Computed values

Crystal	System	Method	Remark	Result
O₀.₆₆₆₇Hf₀.₁₆₆₇Si₀.₁₆₆₇ glass	holes trapped by the film itself, mean of the individual site values	DFT-HSE06	this method failed its lab check; a learned potential made the glass	(2+/+) level relative to the valence band maximum 0.95 eV; (2+/+) level's depth below the conduction band minimum 4.99 eV; (+/0) level relative to the valence band maximum 0.82 eV; (+/0) level's depth below the conduction band minimum 5.11 eV; (2+/0) level relative to the valence band maximum 0.89 eV; (2+/0) level's depth below the conduction band minimum 5.05 eV
O₀.₆₆₆₇Zr₀.₃₃₃₃ glass	substitutional Re on the Zr site, mean of the individual site values	DFT-r2SCAN	the same calculation in HSE06 failed its lab check; a learned potential made the glass	(3+/2+) level relative to the valence band maximum 1.20 eV; (2+/+) level relative to the valence band maximum 1.95 eV; (+/0) level relative to the valence band maximum 2.41 eV; (0/-) level relative to the valence band maximum 3.30 eV